Simulation summary

When a freestanding Hf0.5Zr0.5O2 membrane with (201) faces and 12 cation layers, derived from the antipolar orthorhombic Pbca polymorph (10.0 x 5.2 x 5.1 Å reference cell for hkl, interleaved Hf and Zr planes, uncovered surfaces) is calculated with r2SCAN+rVV10 (remark: not checked against measurements), the average bond distance in metal layer 1 counting inward from the surface (mean of top and bottom) is 2.054 Å, the average bond distance in metal layer 2 counting inward from the surface (mean of top and bottom) is 2.141 Å, the average bond distance in metal layer 3 counting inward from the surface (mean of top and bottom) is 2.157 Å, the average bond distance in metal layer 4 counting inward from the surface (mean of top and bottom) is 2.143 Å, the average bond distance in metal layer 5 counting inward from the surface (mean of top and bottom) is 2.140 Å and the average bond distance in metal layer 6 counting inward from the surface (mean of top and bottom) is 2.142 Å. When a free-standing 4-cation-layer film of hexagonal P-3m1 La2O3 with (0001) faces (indices based on a 3.9 × 3.9 × 6.1 Å unit cell, 2×2 supercell, coverage of 1 H2O per 53 Å² on each side) is calculated with r2SCAN+rVV10 (remark: not checked against measurements; it may have no barrier to the lower form; only metastable), the average bond distance in metal layer 1 counting inward from the surface (mean of top and bottom) is 2.429 Å and the average bond distance in metal layer 2 counting inward from the surface (mean of top and bottom) is 2.426 Å.